Computed values

[GGA-PBEsol] orthorhombic intermetallic ScPtGa(010) surface [Pnma], film thickness 4.3 Å: γ_surf = 1.67 J/m²
[TM] monoclinic CaZnAs (calcium zinc arsenide) [C2/m], (010) surface, film thickness 4.2 Å (remark: doubtful: it includes the strain energy of another functional's geometry): γ_surf = 0.81 J/m²
[GAM] tetragonal intermetallic ZrNbGa(100) surface [P4/nmm], film thickness 5.7 Å (remark: doubtful: it includes the strain energy of another functional's geometry): γ_surf = 2.47 J/m²
[PET-OMAD-S (machine-learned potential)] orthorhombic intermetallic La3Zn2Ga(100) surface [Cmmm], film thickness 5.2 Å: γ_surf = 0.76 J/m²
[vdW-DF3-opt1] tetragonal intermetallic Nb5Mn4Ru(110) surface [P4/mmm], film thickness 8.6 Å (remark: doubtful: it includes the strain energy of another functional's geometry): γ_surf = 2.73 J/m²
[MACE-MPA-0 (machine-learned potential)] Ti2TaC2N [P-3m1], (10-10) surface, 8.0 Å film: γ_surf = 3.20 J/m²
[GGA-PBEsol] monoclinic ZrTe2 (zirconium telluride) [C2/m], (010) surface, film thickness 11.6 Å: γ_surf = 0.91 J/m²
[HSE] Fe3Co2Pt [P-3m1], (10-10) surface, 7.0 Å film (remark: doubtful: it includes the strain energy of another functional's geometry): γ_surf = 2.23 J/m²
[HSE12s] rhombohedral intermetallic Mg2Sc2Ag3(10-11) surface [R-3m], film thickness 8.1 Å (remark: doubtful: it includes the strain energy of another functional's geometry): γ_surf = 1.06 J/m²
[GGA-PBEsol] orthorhombic La2FeGe4 (lanthanum iron germanide) [Amm2], (110) surface, film thickness 7.6 Å (remark: doubtful): γ_surf = 1.21 J/m²
[SG4] monoclinic CdSnGe2O6(001) surface [C2/c], film thickness 7.9 Å (remark: doubtful: it includes the strain energy of another functional's geometry): γ_surf = 0.78 J/m²
[GGA-PBEsol] triclinic Sr2GeAsSb(100) surface [P-1], film thickness 13.5 Å: γ_surf = 0.50 J/m²
[PET-MAD-S 1.6 (machine-learned potential)] Th2Pd2In [P4/mbm], (100) surface, 7.8 Å film: γ_surf = 1.51 J/m²
[DFT-LDA] tetragonal intermetallic PtPd4Cu4(110) surface [I4/mmm], film thickness 11.4 Å (remark: doubtful: it includes the strain energy of another functional's geometry): γ_surf = 2.18 J/m²
[r2SCAN+SOC] orthorhombic Ba2HgSb2 (barium mercury antimonide) [Cmc21], (100) surface, film thickness 9.7 Å (remark: doubtful: it includes the strain energy of another functional's geometry): γ_surf = 0.54 J/m²
[PET-OMat-S (machine-learned potential)] tetragonal Hf4VN4 (hafnium vanadium nitride) [I4/m], (110) surface, film thickness 4.9 Å: γ_surf = 2.40 J/m²
[HSE] CoPt2 [I41/amd], (001) surface, 5.7 Å film (remark: doubtful: it includes the strain energy of another functional's geometry): γ_surf = 2.20 J/m²
[HSEsol] PbTe2 [Pa-3], (001) surface, 7.6 Å film (remark: doubtful: it includes the strain energy of another functional's geometry): γ_surf = 0.14 J/m²
[HSE] hexagonal ordered Mg2RhSn0.5Ge0.5(11-20) surface [P-6m2], film thickness 11.0 Å (remark: doubtful: it includes the strain energy of another functional's geometry): γ_surf = 1.14 J/m²
[MACE-MPA-0 (machine-learned potential)] cubic intermetallic TiMnPtAl(110) surface [F-43m], film thickness 8.5 Å: γ_surf = 1.78 J/m²
[vdW-DF3-opt2] Ca5Pb3 [P63/mcm], (10-11) surface, 13.0 Å film (remark: doubtful: it includes the strain energy of another functional's geometry): γ_surf = 0.68 J/m²
[GGA-PBEsol] Ta7Nb [I4/mmm], (100) surface, 7.0 Å film: γ_surf = 2.57 J/m²
[SevenNet-0 (machine-learned potential)] tetragonal intermetallic Nb5IrRh4(110) surface [P4/mmm], film thickness 8.0 Å: γ_surf = 1.81 J/m²
[DFT-LDA] orthorhombic SnSi3CGe3(010) surface [Amm2], film thickness 20.6 Å (remark: doubtful: it includes the strain energy of another functional's geometry): γ_surf = 0.59 J/m²
[MS-B86bl] tetragonal LaVO4 (lanthanum vanadium oxide) [P4/nbm], (100) surface, film thickness 8.6 Å (remark: doubtful: it includes the strain energy of another functional's geometry): γ_surf = 0.25 J/m²
[GGA-PBEsol] tetragonal intermetallic Ca5Pd4Ag(110) surface [P4/mmm], film thickness 9.9 Å: γ_surf = 0.76 J/m²
[SevenNet-0 (machine-learned potential)] rhombohedral MgY2GeO6(11-20) surface [R-3], film thickness 5.4 Å: γ_surf = 0.94 J/m²
[GGA-PBEsol] PbZrF6 [Cmme], (110) surface, 15.6 Å film: γ_surf = 0.33 J/m²
[vdW-DF] Ba6Mg2In [Fmmm], (001) surface, 9.1 Å film (remark: doubtful: it includes the strain energy of another functional's geometry): γ_surf = 0.50 J/m²
[r²SCAN] Y4CN [Imma], (110) surface, 7.5 Å film: γ_surf = 0.97 J/m²
[GGA-PBEsol] hexagonal Ti4BiN2S(11-20) surface [P-6m2], film thickness 8.0 Å: γ_surf = 1.61 J/m²
[HISS] cubic KNa2Sb (potassium sodium antimonide) [Fm-3m], (110) surface, film thickness 8.2 Å (remark: doubtful: it includes the strain energy of another functional's geometry): γ_surf = 0.42 J/m²